Within HSEsol, a neutral vacancy on the rhodium sublattice (V_Rh) in Y6RhZn (space group No. 12) (cell size N_atoms = 32) is found to have a N(E) within ~0.4 eV of EF of 1.004 states/eV per atom.
Within HSE, the (101) face of AgTaO3 (space group No. 127) (t_film = 6.4 Å) is found to have a theoretical Eg^dir of 3.965 eV.
Within GGA-PBEsol, mercury at the aluminum position (Hg_Al) (12-fold site) in Au7Al5 (space group No. 12) (1/15 substitution) is found to have a N(E) within ~0.4 eV of EF of 0.274 states/eV per atom.
Within r²SCAN, Zn2ZrSn3O10 (space group No. 8) (remark: doubtful) is found to have a hole eff. mass (directional harmonic avg.) of 1.625 m_0.